Task: estimate the r2SCAN+rVV10 result for ScWP₂ (#143).
Answer: formation energy -0.90 eV per atom

Task: estimate the r2SCAN+rVV10 result for TlGaSe₂ (#119) (remark: the crystal is unstable).
Answer: energy released on O₂ uptake 4.79 eV per molecule

Q: What does r2SCAN give for Mn₂Pd₂Al (#139)?
A: The rigidity modulus is 51 GPa and the elastic modulus is 134 GPa.

Task: estimate the r2SCAN result for AlNb3O6 (R3m) (remark: the magnetic order is undecided).
Answer: magnetic moment 0.00 Bohr magnetons per atom

Task: estimate the r2SCAN+rVV10 result for NiFeAl₂S₅ (#62).
Answer: cell volume per atom 18.5 A^3/atom

Q: What does r2SCAN+rVV10 give for the (201) face of InSn₃Sb (#12)?
A: The vacuum work function is 4.50 eV.

Task: estimate the r2SCAN+rVV10 result for Ni3GeS5 (P-3m1).
Answer: formation energy -0.45 eV per atom

Q: What does PBEsol+DMFT at 600 K with a fixed double counting, paramagnetic give for LaCo₂Ni₃ (#51) (double counting: fixed, bands: pbesol, kelvin: 600)?
A: The charge gap of the paramagnetic DMFT solution is 0.0 eV, the m*/m_band (DMFT) is 2.37, the Sommerfeld parameter γ per f.u. in dynamical mean-field theory (DMFT) is 86.2 mJ/(mol K²), the largest long-lived local moment along one axis in paramagnetic DMFT is 0.99 Bohr magnetons and the largest equal-time local moment ⟨m_z²⟩^(1/2) from dynamical mean-field theory (DMFT) is 1.63 Bohr magnetons.

Task: estimate the r2SCAN+U result for Zn7FeScO10 (Pm).
Answer: largest atomic magnetic moment 3.79 Bohr magnetons, saturation magnetic polarisation Js 0.00 T and energy by which FM order is favored over the best competing order -141 meV per magnetic atom

Q: What does r2SCAN+rVV10 give for BiZn₂RhO₅ (#63)?
A: The theoretical E_gap is 1.31 eV.

Q: What does r2SCAN give for CuSi (#194)?
A: The mass density is 5.52 g/cc, the cohesive energy per atom is 4.15 eV per atom and the DOS at EF is 0.268 per eV per atom.

Q: What does r2SCAN+rVV10 give for SbSiTe2 (P-3m1) (no spin)?
A: The mass density is 5.52 g/cc, the cohesive energy per atom is 3.12 eV per atom and the DOS at EF is 0.049 per eV per atom.

Task: estimate the r2SCAN+DMFT at 600 K with a fixed double counting, paramagnetic result for Mg2FeZnGe2 (P4/nmm) (double counting: fixed, bands: r2scan, kelvin: 600).
Answer: charge gap of the paramagnetic DMFT solution 0.0 eV, largest long-lived local moment along one axis in paramagnetic DMFT 0.91 Bohr magnetons and largest equal-time local moment ⟨m_z²⟩^(1/2) from dynamical mean-field theory (DMFT) 1.98 Bohr magnetons

Task: estimate the HSE06 result for FeMoO3 (C2/m).
Answer: theoretical E_gap 1.00 eV

Task: estimate the r2SCAN result for Sc₄O₅ (#87).
Answer: formation energy -3.48 eV per atom

Task: estimate the r2SCAN+DMFT at 600 K, paramagnetic result for K₂Mn₃F₉ (#65) (double counting: following, bands: r2scan, kelvin: 600).
Answer: largest long-lived local moment along one axis in paramagnetic DMFT 4.89 Bohr magnetons and largest equal-time local moment ⟨m_z²⟩^(1/2) from dynamical mean-field theory (DMFT) 4.90 Bohr magnetons